[DFT (r2SCAN)] La3Al3Sn2 in Cmcm: states at Fermi level with spin-orbit coupling = 0.53 per eV per atom
[DFT (r2SCAN)] Tb(SO4)F·H2O in P2_1/c: formation energy = -2.25 eV/atom